compound	system	functional	remark	ZPE contribution to the activation energy [eV]
otherwise clean Si(001)-2×1 with rebonded SB steps	reaction SiH2Cl* → SiH2* + Cl* (decomposition of an adsorbed fragment; the group's Cl moves to a surface Si atom that is three or more bonds from its site, and its Si atom bonds to a surface Si atom that is bonded to its site) at two neighbouring rebonded atoms at a step's foot (Si-SiH2Cl and Si-Cl), 4.73 nm² cell	r2SCAN+rVV10	a bare dimer is flat rather than buckled in some state; its electronic state is in doubt; the steps were kept buckled, though a level form with spins is lower in some methods	-0.05